Calculated properties

AlN(0001) surface with three F atoms per four surface Al atoms, surface Al atom (bonded to 3 N, and to Cl of the adsorbate; 1.7 Å below the adsorbate-free surface's top heavy atom; one of 3 alike) beside intact adsorbed SiCl4, areal coverage of 1.00 per square nanometer | r2SCAN ΔSCF on r2SCAN+rVV10 geometries (remark: its lab check passed, but had no case like this; the slab has an unscreened polarization field; the slab's own field lowers the top's lines by roughly 0.55 eV against the substrate's; its calibration, in a metal, may not carry over; at best metastable, as a reacted form is lower; a bond of the surface opens) | Al 2p3/2 BE (vs. E_vac of the adsorbate-free surface, one-point calibration to experiment) 80.55 eV